Simulation summary

* EuNbO4 (C2/c): DFT (r2SCAN) elastic stiffness constant C$_{46}$ 0.3 GPa
* La$_5$AsTe$_4$ (I4/mmm, #139): r²SCAN+rVV10 mean net atomic charge of La from Bader analysis 1.52 e, mean net atomic charge of As from Bader analysis -1.82 e, mean net atomic charge of Te from Bader analysis -1.45 e
* MgHg(SO$_4$)$_2$ (C2/m, #12): DFT (r2SCAN) average Bader volume per Mg atom 4.7 Å³, average Bader volume per Hg atom 20.1 Å³, average Bader volume per S atom 3.5 Å³, average Bader volume per O atom 15.2 Å³
* C$_{20}$H$_{34}$N$_4$O$_8$Pd (P$\bar{1}$, #2): hybrid DFT (HSE06) calculated minimum direct band gap 4.18 eV, calculated E$_g$ (with SOC) 4.13 eV